| Formula | Space group | Theory | Result |
|---|---|---|---|
| LiPd5Tl2 | I4/mmm | r2SCAN | V/N 16.4 Å^3/atom |
| Li2Pd3Ge | P-3m1 | r2SCAN | imaginary part of the interband dielectric function at 0.5 eV 64; imaginary part of the interband dielectric function at 0.75 eV 54; imaginary part of the interband dielectric function at 1 eV 33; imaginary part of the interband dielectric function at 1.25 eV 24; imaginary part of the interband dielectric function at 1.5 eV 17; imaginary part of the interband dielectric function at 2 eV 12 |
| Sr2Cu4GeAs3 | P-4m2 | r2SCAN | average atomic basin volume of strontium from Bader analysis 17.8 Å³; average atomic basin volume of copper from Bader analysis 14.7 Å³; average atomic basin volume of germanium from Bader analysis 20.2 Å³; average atomic basin volume of arsenic from Bader analysis 23.5 Å³ |
| YCu2Ge2 | P4/nmm | r2SCAN | abs. cross section per particle volume (small sphere in water, 400–700 nm) 15 μm²/μm³; abs. cross section per particle volume (small sphere in water, 700–1350 nm) 6.9 μm²/μm³ |
| Zr5AlSn3 | P63/mcm | r2SCAN | elastic stiffness constant C11 219 GPa; elastic stiffness constant C12 72.5 GPa; elastic stiffness constant C13 54.3 GPa; elastic stiffness constant C33 215 GPa; elastic stiffness constant C44 68.4 GPa |
| CaCo5Zn7 | Imm2 | r2SCAN | Drude plasma energy ħΩ_p 4.15 eV; rms electron group velocity at EF 5.90 ×10⁵ m/s; λ × ρ0 19.0 ×10⁻¹⁶ Ω m²; minimum plasma energy ħω_p 3.42 eV; largest principal plasma frequency 4.53 eV; resistivity–mean free path product along the best axis 16.3 ×10⁻¹⁶ Ω m² |
| NaAg3F4 | Pmmn | r2SCAN | density-of-states mass of conduction electrons 0.57 m₀; NC (300 K) 1.1e+19 cm⁻³; energy difference between the first and second conduction bands 2.44 eV; effective mass (holes) 2.4 m₀; DOS effective mass m*_DOS (holes) 8.2 m₀; effective density of states at the valence band edge at 300 K 5.9e+20 cm⁻³ |
| Ti2Ir2Sn | P4/mbm | r2SCAN | abs. cross section per particle volume (small sphere in water, 400–700 nm) 8.6 μm²/μm³; abs. cross section per particle volume (small sphere in water, 700–1350 nm) 3.2 μm²/μm³ |
| TmNiP | P63/mmc | r2SCAN | V/N 16.1 Å^3/atom |
| YCuZnIn | F-43m | r2SCAN | 5s-projected electron count per In site in the occupied bands 1.2; occupied In 5s band center relative to the Fermi level -6.68 eV; 5p-projected electron count per In site in the occupied bands 2.9; occupied In 5p band center relative to the Fermi level -3.14 eV |
| HfCoRuSn | F-43m | r2SCAN | electronic density of states N(EF) with SO coupling 0.31 per eV per atom |
| CaMnF6 | C2/m | r2SCAN+U | density-of-states mass of conduction electrons 12 m₀; NC (300 K) 1.1e+21 cm⁻³; E(next same-spin CB) − E(lowest CB) 0.00 eV; effective mass (holes) 10 m₀; DOS effective mass m*_DOS (holes) 9.5 m₀; effective density of states at the valence band edge at 300 K 7.3e+20 cm⁻³ |